Calculated properties

GeO2 (amorphous), one H2O molecule, at one cell's bottleneck, centred 2.43 Å from the nearest atom of the undisturbed glass, closest contact H to O 1.84 Å, at the transition state
functional: r2SCAN+rVV10
remark: a learned potential made the glass; the gas only turns or shifts at the saddle; a lower path may be missing
atoms-in-molecules (AIM) net molecular charge: -0.02 e
longest molecular bond length: 0.972 Å
maximum displacement d_max of any glass atom: 0.35 Å
ΔE_strain of the amorphous host: 0.24 eV

MgAl2O4 (amorphous), one triplet O2 molecule, at one cell's lowest site, centred 2.29 Å from the nearest atom of the undisturbed glass, closest contact O to Mg 2.24 Å, at rest
functional: r2SCAN+rVV10
remark: a learned potential made the glass; bonds of the glass change; the search can miss sites where the gas takes an electron or reacts
atoms-in-molecules (AIM) net molecular charge: -0.15 e
on-molecule spin as a fraction of the free-molecule spin (S/S_free): 0.94
length of the intramolecular bond (r_intra): 1.237 Å
maximum displacement d_max of any glass atom: 0.32 Å
ΔE_strain of the amorphous host: 0.22 eV

GeS2 (amorphous), one CH4 molecule, at one cell's lowest site, centred 3.13 Å from the nearest atom of the undisturbed glass, closest contact H to S 2.91 Å, at rest
functional: r2SCAN+rVV10
remark: a learned potential made the glass
atoms-in-molecules (AIM) net molecular charge: -0.01 e
longest molecular bond length: 1.093 Å
maximum displacement d_max of any glass atom: 0.20 Å
ΔE_strain of the amorphous host: 0.03 eV

Zr2Al2O7 (amorphous), one triplet O2 molecule, at one cell's lowest site, centred 1.73 Å from the nearest atom of the undisturbed glass, closest contact O to O 2.46 Å, at rest
functional: r2SCAN+rVV10
remark: a learned potential made the glass; bonds of the glass change; the search can miss sites where the gas takes an electron or reacts
atoms-in-molecules (AIM) net molecular charge: -0.20 e
on-molecule spin as a fraction of the free-molecule spin (S/S_free): 0.89
length of the intramolecular bond (r_intra): 1.234 Å
maximum displacement d_max of any glass atom: 0.93 Å
ΔE_strain of the amorphous host: 0.51 eV

Al2O3 (amorphous), one triplet O2 molecule, at one cell's lowest site, centred 2.47 Å from the nearest atom of the undisturbed glass, closest contact O to Al 2.40 Å, at rest
functional: r2SCAN+rVV10
remark: a learned potential made the glass; the search can miss sites where the gas takes an electron or reacts
atoms-in-molecules (AIM) net molecular charge: -0.21 e
on-molecule spin as a fraction of the free-molecule spin (S/S_free): 0.91
length of the intramolecular bond (r_intra): 1.226 Å
maximum displacement d_max of any glass atom: 0.29 Å
ΔE_strain of the amorphous host: 0.32 eV